Simulation summary

hybrid DFT (HSE06) predicts that ScHfAsS2 (space group Fddd) has a net magnetization of 0.00 μ_B/atom. r²SCAN+rVV10 predicts that In2ZrBr3Cl3 (space group P1) has a net magnetization of 0.00 μ_B/atom. DFT (r2SCAN) predicts that NaGaGe₂O₆ pyroxene has a net magnetization of 0.00 μ_B/atom. r²SCAN+rVV10 predicts that F4 Ge1 Pb1 (space group P4/nmm, #129) has a net magnetization of 0.00 μ_B/atom. DFT (r2SCAN) predicts that Ge1 O3 Ti1 (space group R3̄, #148) has a net magnetization of 0.00 μ_B/atom. DFT (r2SCAN) gives Ge2 La1 Na1 O6 (space group Pmn2₁, #31) a net magnetization of 0.00 μ_B/atom. r²SCAN+rVV10 predicts that AgScO2 (space group P63/mmc) has a net magnetization of 0.00 μ_B/atom. DFT (r2SCAN) gives Ca1 Pt3 Si2 (space group P6/mmm, #191) a net magnetization of 0.00 μ_B/atom. r²SCAN+rVV10 gives CaTi2O4 (space group C2/m) a net magnetization of 0.00 μ_B/atom. r²SCAN+rVV10 gives Br6 In1 Rb2 Tl1 (space group Fm3̄m, #225) a net magnetization of 0.00 μ_B/atom. DFT (PBE) gives Ga2 Ir2 La1 (space group I4/mmm, #139) a net magnetization of 0.00 μ_B/atom. DFT (r2SCAN) predicts that Li1 Na1 O3 Si1 (space group Cc, #9) has a net magnetization of 0.00 μ_B/atom. DFT (r2SCAN) predicts that Au9Cd2 (space group P-1) has a net magnetization of 0.00 μ_B/atom. r²SCAN+rVV10 predicts that Cu2 Li1 P2 (space group I4/mmm, #139) has a net magnetization of 0.00 μ_B/atom. DFT (PBEsol) gives Ac1 Al2 Si2 (space group I4/mmm, #139) a net magnetization of 0.00 μ_B/atom. DFT (PBE) gives Li1 Sn1 Te2 Tl1 (space group P4/nmm, #129) a net magnetization of 0.00 μ_B/atom.